RaSnF6 [#148], at 12 gigapascals; r2SCAN+D3(BJ); static dielectric constant: 6.6
AgBC4N4 [#215], +2.25% [111] uniaxial strain, lateral dimensions fixed; r2SCAN meta-GGA; static dielectric constant: 3.1
CdZnSSe [#156]; r2SCAN meta-GGA; static dielectric constant: 9.2
Mg2Zn2SeTe3 [#8], using the Mg2Zn2STe3 cell parameters; r2SCAN meta-GGA; static dielectric constant: 8.5
GaNbO4 [#82], using the GaVO4 cell parameters; DFT (PBEsol); static dielectric constant: 5.0
MgBeZn4S6 [P3m1]; DFT (PBEsol); static dielectric constant: 8.6
InAl4P5 [R3m]; DFT (PBEsol); static dielectric constant: 11.1
Fr2CuAgTiTe4 [#21]; DFT (PBEsol) (remark: doubtful); static dielectric constant: 10.5
NaO [#194]; r2SCAN meta-GGA; static dielectric constant: 6.2
Sc2AsPSe8 [C2]; r2SCAN+D3(BJ) (remark: doubtful); static dielectric constant: 25.0
CdGaAlSe3Te [#1], using the CdInAlSe3Te cell parameters; r2SCAN meta-GGA; static dielectric constant: 9.7
NaSrInF6 [#149]; DFT (PBEsol); static dielectric constant: 6.6
Li2ZnSiS2Te2 [#5]; DFT (PBEsol); static dielectric constant: 9.3
Ca2Ta2O7 [#2]; DFT (PBEsol); static dielectric constant: 9.9 [experiment: Ca2Ta2O7 (monoclinic weberite polytype): static permittivity = 22.6 (ceramic, microwave frequency, corrected for porosity)]
KBa2SbO5 [#71]; DFT (PBEsol); static dielectric constant: 21.7
Al2S2Se [Cc], on the lattice of Ga2S2Se; DFT (PBEsol); static dielectric constant: 9.1
CaSr3S4 [#123]; DFT (PBEsol); static dielectric constant: 12.4
IrGaS [#31]; SOGGA (remark: doubtful); static dielectric constant: 28.0
MgSiAsP [#24]; DFT (PBEsol) (remark: doubtful); static dielectric constant: 12.0
CsBrF2 [R-3m], -0.75% biaxial strain in the (0001) plane; r2SCAN meta-GGA; static dielectric constant: 6.6
AlGaV2O8 [#8]; DFT (PBEsol); static dielectric constant: 31.1
InAl4P4As [#160], uniaxially strained by -2% along [1-100]; DFT (PBEsol); static dielectric constant: 11.2
RbLiZnS2 [C2/c]; r2SCAN meta-GGA; static dielectric constant: 8.8
BaCaTiSe4 [#125]; r2SCAN meta-GGA; static dielectric constant: 7.3
Cs5HF4 [#12]; r2SCAN meta-GGA; static dielectric constant: 8.6
LaBiAl2O6 [#146], under biaxial strain of +3% in the (0001) plane, other dimensions fixed; DFT (PBEsol); static dielectric constant: 60.4
SrPbTeO6 [P312], +1.5% shear strain between [0001] and [11-20]; r2SCAN meta-GGA; static dielectric constant: 10.2
FrK2F3 [P-3m1], -1.2% uniaxial strain along [0001]; SG4; static dielectric constant: 8.5
K2Rb2SeSO6 [#156]; r2SCAN+D3(BJ); static dielectric constant: 6.9
MgCdO2 [#160], at 4 gigapascals; r2SCAN meta-GGA (remark: doubtful); static dielectric constant: 7.4
w-BN [P63mc], +3.38% shear strain between [1-100] and [11-20]; DFT (PBEsol); static dielectric constant: 6.9 [experiment: unstrained BN (phase not stated): static permittivity = 7.1]
Sr2Ca2SbBiO [I4mm], -2% uniaxial strain along [001]; DFT (PBEsol) (remark: doubtful); static dielectric constant: 20.4